Simulation summary

[HSE06 on r2SCAN geometries] GaAs (space group F-43m), C_As at the Ga core of the perfect 60° dislocation, Burgers vector 1/2⟨110⟩, line along ⟨110⟩, glide plane (111), core structure: glide set, with a 5/7 ring and a single period, one defect per 16.0 Å of line (remark: the same calculation in r2SCAN missed its lab check in Si; includes the potential of a charged line, which depends on the cell): Eb to the dislocation (q = -1, Eb > 0 attractive) = 0.71 eV